Simulation summary

r²SCAN predicts that CuAu-I ordered InGaAs₂ has a lattice parameter a of 4.154 Å and a lattice parameter c of 5.918 Å.
r²SCAN predicts that a substitutional O impurity at the C site in hexagonal TaMoC₂ (space group P6̄m2, No. 187) (1-in-24 replacement) has a lattice parameter a of 2.969 Å, a lattice parameter c of 5.698 Å, a mean dopant–neighbour distance over the 6 closest atoms of 2.258 Å and a volumetric strain based on volume per atom of -0.160 %.
PBEsol gives N substituting for O in cubic SrTiO3 (space group Pm-3m) (1 in 24) a lattice parameter a of 3.898 Å, a mean dopant–neighbour distance over the 2 closest atoms of 1.953 Å and a volumetric strain based on volume per atom of 0.528 %.
PBEsol gives Ag substituting for Zn in ZnInGaTe4 (space group I-4) (1 in 5) a lattice parameter a of 5.978 Å, a lattice parameter c of 12.07 Å, a mean dopant–neighbour distance over the 4 closest atoms of 2.734 Å and a volumetric strain based on volume per atom of -0.351 %.
PBE gives InGaPSb (space group Pmm2) a lattice parameter a of 4.250 Å, a lattice parameter b of 4.313 Å and a lattice parameter c of 6.133 Å.
PBE+D3(BJ) gives hexagonal NbMoS₄ (space group P6̄m2, No. 187) a lattice parameter a of 3.226 Å, a lattice parameter c of 11.98 Å, a crystal density of 4.877 g/cm3, a mean nearest-neighbour distance of 2.433 Å and a mean Nb–neighbor distance (6 nearest neighbors) of 2.451 Å.
PBE predicts that a substitutional C impurity at the N site (site 4 of 4) in rhombohedral AlBN₂ (space group R3m, No. 160) (1-in-16 replacement) has a lattice parameter a of 2.873 Å, a lattice parameter c of 28.06 Å, a mean dopant–neighbour distance over the 4 closest atoms of 1.796 Å and a volumetric strain based on volume per atom of 0.716 %.
In experiments on YAlO3 (perovskite, Pnma), the density is 5.35 g/cm³ (from unit-cell volume). PBEsol gives rhombohedral yttrium monoaluminate (space group R3̄c, No. 167) a lattice parameter a of 5.261 Å, a lattice parameter c of 12.61 Å, a crystal density of 5.405 g/cm3, a mean nearest-neighbour distance of 1.957 Å and a minimum distance between any two atoms of 1.890 Å.